First-principles data

formula; space group; method; remark; K/G; longitudinal wave speed cL [km/s]; transverse speed of sound [km/s]; mean sound velocity vm [km/s]; θ_Debye [K]; minimum lattice thermal conductivity κ_min [W/(m·K)]
rhombohedral Sr4Zn2Ga; R-3m; r²SCAN; metallic, and in good metals electrons carry most of the heat; 1.52; 3.28; 1.94; 2.15; 198; 0.38
tetragonal YbAu2; I4/mmm; r²SCAN; metallic, and in good metals electrons carry most of the heat; 2.81; 2.92; 1.43; 1.61; 174; 0.43